r2SCAN run on cubic ReCrV2 (space group Fm-3m) finished: density ρ = 10.59 g/cm3, decomposition energy (negative if stable) = 44 meV/atom, cohesion energy = 5.34 eV per atom, density of states at the Fermi level = 0.57 per eV per atom
r2SCAN+rVV10 run on tetragonal NdCaTe2 (space group P4/mmm) finished: density ρ = 5.76 g/cm3, decomposition energy (negative if stable) = 24 meV/atom, density of states at the Fermi level = 0.33 per eV per atom
r2SCAN+rVV10 run on Mg2P2Se6 (space group R-3) finished: density ρ = 4.06 g/cm3, decomposition energy (negative if stable) = -94 meV/atom, cohesion energy = 3.42 eV per atom
PBEsol run on tetragonal Ti5Te4 (space group I4/m) finished: density ρ = 6.70 g/cm3, decomposition energy (negative if stable) = -76 meV/atom, density of states at the Fermi level = 0.75 per eV per atom